Calculated properties

[transition-state theory on HSE06-D3(BJ)//r2SCAN+rVV10] a-SiO2 (4.1 OH/nm²), reaction C2F3O2* + H* → CF3COOH at a full inhibitor layer of CF3COOH (bound by CF3COOH + OH* → C2O2F3* + H2O; 3.4 per nm²), 1.45 nm² supercell (remark: r2SCAN+rVV10 missed its lab check on layers' densities and losses; a lower path may exist; one patch of a glass that a learned potential made; the products lie above the transition state; the slab has a lower form): Arrhenius activation energy of the forward reaction (250 °C) = 0.59 eV, log10 of the rate constant of the forward reaction in s⁻¹ (250 °C) = 6.5